DFT results

- alpha-alumina (R-3c, rhombohedral), Zr_Al–Ge_Al complex, charge +1, spin 1/2, about C3 symmetry, nucleus: Al with 6 O at 1.82 to 2.03 Å, 3.76 Å from the atom with the most spin, mean of 3 alike: PBEsol on HSE06 geometries (remark: this charge is never the stable one; the isotropic part lacks core polarization) isotropic ²⁷Al hyperfine coupling a 10.1 MHz, axial ²⁷Al hyperfine coupling b (A∥ = a + 2b) 0.94 MHz
- aluminum nitride, Mn_Al defect, charge -1, spin 5/2, about C3v symmetry, nucleus: Al with 4 N at 1.89 Å, 4.99 Å from the atom with the most spin: PBEsol on HSE06 geometries (remark: the isotropic part lacks core polarization) isotropic ²⁷Al hyperfine coupling a 1.98 MHz, axial ²⁷Al hyperfine coupling b (A∥ = a + 2b) 0.28 MHz